Calculated properties

Task: estimate the DFT-r2SCAN result for Ti5Ru6Bi2 [I4/mmm].
Answer: density 9.58 g/cm³, cohesive energy 5.66 eV/atom and states at Fermi level 0.13 per eV per atom

Task: estimate the DFT-r2SCAN result for Ta8CoSi3 (tantalum cobalt silicide) [P4/mcc, tetragonal].
Answer: density 13.86 g/cm³, energy above competing phases 21 meV/atom, cohesive energy 7.38 eV/atom and states at Fermi level 0.50 per eV per atom

Q: What does DFT-PBEsol give for CaCu2O4 (calcium copper oxide) [I41/a, tetragonal]?
A: The density is 5.06 g/cm³ and the energy above competing phases is -70 meV/atom.

Q: What does DFT-r2SCAN give for Sc3InO (scandium indium oxide) [P63/mmc, hexagonal]?
A: The density is 4.90 g/cm³, the energy above competing phases is 12 meV/atom, the cohesive energy is 5.06 eV/atom and the states at Fermi level is 0.51 per eV per atom.

Task: estimate the DFT-r2SCAN result for Hf4Os3Zn [Im-3m].
Answer: density 16.26 g/cm³, energy above competing phases 11 meV/atom, cohesive energy 7.05 eV/atom and states at Fermi level 0.11 per eV per atom

Q: What does DFT-r2SCAN give for Pd3P [Pnma]?
A: The density is 9.92 g/cm³, the energy above competing phases is -44 meV/atom, the cohesive energy is 4.43 eV/atom and the states at Fermi level is 0.32 per eV per atom.
When it is measured, the density is 10.275 g/cm³ (x-ray).

Task: estimate the DFT-r2SCAN result for Ti6AuIn intermetallic [Pm-3, cubic].
Answer: density 7.24 g/cm³, energy above competing phases 15 meV/atom, cohesive energy 4.52 eV/atom and states at Fermi level 0.93 per eV per atom

Q: What does DFT-r2SCAN give for Ta2Ga [I4/mmm]?
A: The density is 14.06 g/cm³, the cohesive energy is 6.41 eV/atom and the states at Fermi level is 0.674 per eV per atom.

Task: estimate the DFT-r2SCAN result for Sr4PbTi3O12 (strontium lead titanium oxide) [Cm, monoclinic].
Answer: density 5.89 g/cm³, energy above competing phases 27 meV/atom and cohesive energy 5.95 eV/atom

Q: What does DFT-r2SCAN give for InZr2SbTe2 [P-4m2, tetragonal]?
A: The density is 7.60 g/cm³, the energy above competing phases is 11 meV/atom, the cohesive energy is 4.28 eV/atom and the states at Fermi level is 0.16 per eV per atom.

Task: estimate the DFT-PBEsol result for YTi2Rh2 intermetallic [I4/mmm, tetragonal].
Answer: density 7.79 g/cm³, energy above competing phases 75 meV/atom and states at Fermi level 0.88 per eV per atom

Task: estimate the DFT-r2SCAN result for zirconium monotelluride [I41md, tetragonal].
Answer: density 7.47 g/cm³, energy above competing phases 13 meV/atom, cohesive energy 5.01 eV/atom and states at Fermi level 0.06 per eV per atom